HfRhGe (P31m) / r2SCAN+SOC / DOS within ~0.4 eV of E_F: 0.526 states/eV per atom
Ti₄SiN₂ (Cmcm, #63), substitutional oxygen on the nitrogen site (ON), 1 out of 12 / HSE12s / DOS within ~0.4 eV of E_F: 0.377 states/eV per atom
Pt₅Ni₇ (C2/m, #12) / HSE06 hybrid DFT / DOS within ~0.4 eV of E_F: 0.271 states/eV per atom / spin polarization around the Fermi energy: -15.97 % / highest spin moment of any atom: 1.202 Bohr magnetons
LiNi₂Si (Fm3̄m, #225) / AM05 / DOS within ~0.4 eV of E_F: 0.544 states/eV per atom
Sc₂ZrCoCu₂Al₃ (Amm2, #38), neutral copper-on-scandium antisite defect (CuSc), 36-site supercell / HSE06 hybrid DFT / DOS within ~0.4 eV of E_F: 0.573 states/eV per atom
Mn5B2Ge (Fmmm) / r2SCAN+rVV10 / DOS within ~0.4 eV of E_F: 0.514 states/eV per atom / spin polarization around the Fermi energy: 26.60 % / highest spin moment of any atom: 2.680 Bohr magnetons
SrZn₄Ge₃ (P4/mmm, #123), neutral vacant germanium site (VGe) (5-fold site), 32-site supercell / r2SCAN meta-GGA / DOS within ~0.4 eV of E_F: 0.217 states/eV per atom
Sc2PAs (R-3m), neutral P vacancy, 28-atom cell / TM / DOS within ~0.4 eV of E_F: 0.245 states/eV per atom